crystal; symmetry; system; theory; remark; configuration-coordinate difference ΔQ between the q = -1 and q = -2 equilibrium geometries [amu^½ Å]; largest atomic displacement between the -1 and -2 charge states [Å]
alpha-quartz silicon dioxide; #154; C_{Si}–Ge_{Si} center, N↑ − N↓ equivalent to 1 μB at q = -1 and 0 μB at q = -2; HISS; "one charge is never the lowest (negative U); the same atoms are lower as another defect"; 4.58; 0.43